At the r2SCAN level, Ba5Al in P4/mmm shows an electron count per formula unit in the interstitial region of 0.04.
At the r2SCAN level, BaMg9Al3 intermetallic in C2/m shows an electron count per formula unit in the interstitial region of 0.72.